Computed values

Calculations on Cs2NbCrAs4 (Fddd, orthorhombic) (no spin) with r²SCAN yield a density of 4.16 g/cm³, a cohesive energy of 3.13 eV/atom and a states at Fermi level of 1.12 per eV per atom.